Simulation summary

r²SCAN gives SrCaPtCu (F-43m) (using the SrCaPtAu cell parameters) an average DOS within approximately ±0.2 eV of the Fermi level of 0.527 states/eV per atom, an average Fermi velocity of 6.059 10⁵ m/s, an isotropically averaged Drude plasma energy of 5.009 eV and a ρ × λ (directional average) of 13.87 10⁻¹⁶ Ω m².

GGA-PBEsol gives Hg3SbI3 (Pm) a cell volume per atom of 37.5 Å³ per atom.

WC predicts that In2TeN (P4/mmm) has an average DOS within approximately ±0.4 eV of the Fermi level of 0.297 states/eV per atom.

AM05 gives LiTiPdAl (F-43m) a hole conductivity effective mass (directional harmonic mean) of 1.162 m_e.

PET-MAD-S 1.6 (machine-learned potential) predicts that Y3ScC2 (R-3m) has a θ_D from elastic constants of 333.5 K.

r²SCAN predicts that TiNbSiC (P-3m1) has an E_form of -0.75 eV per atom.

r²SCAN gives SrLaAg2Ga2 (P-3m1) ([11-20] axis strained uniaxially by +2.4%) a crystallographic density D_x of 6.394 g cm⁻³, a mean nearest-neighbor separation of 2.909 Å and a shortest bond length from Sr to its first coordination sphere of 3.430 Å.

GGA-PBEsol gives Cd3Zn3S4Te2 (P3m1) an E_form of -0.57 eV per atom.